Calculated properties

Si(111), with one F on each top Si atom, etch step (*Si)3SiF + NH3(g) → (*Si)3Si(NH2) + HF(g) (NH3 replacing F), 1.15 nm² cell
functional: r2SCAN+rVV10
length of the new Si-N bond in the product: 1.71 Å